Calculated properties

[GAM] Ca3AgMg2 (P4/mmm), fixed Ca3AgIn2 cell: N(E) within ~0.2 eV of EF = 0.795 states/eV per atom
[TM] PdAl (P2_13): N(E) within ~0.2 eV of EF = 0.268 states/eV per atom
[DFT (PBEsol)] MgLa2 (Cmcm), -1% equibiaxial strain in (001): N(E) within ~0.2 eV of EF = 1.071 states/eV per atom, E(ε) − E(0) = 1.215 meV atom⁻¹, average in-plane stress (tensile positive) = -0.655 GPa
[DFT-LDA] Pt5Cd (Cmmm): N(E) within ~0.2 eV of EF = 0.969 states/eV per atom
[r2SCAN meta-GGA] V2CuS4 (Imm2), 10 GPa: N(E) within ~0.2 eV of EF = 0.573 states/eV per atom
[MS-B86bl] IrAlCu6 (P4/mmm): N(E) within ~0.2 eV of EF = 0.266 states/eV per atom
[DFT (PBEsol)] Nb5Hf (C2/m), uniaxial strain ∥ [100]: -1.5%, transverse dimensions constant: N(E) within ~0.2 eV of EF = 1.511 states/eV per atom, E(ε) − E(0) = 2.615 meV atom⁻¹, uniaxial stress σ (positive in tension) = -3.256 GPa
[r²SCAN-L] RuPdNi2 (P4/mmm) (remark: doubtful: a missing or small moment may come from starting with too little spin, or none): N(E) within ~0.2 eV of EF = 1.794 states/eV per atom, mean Fermi speed = 2.527 10⁵ m/s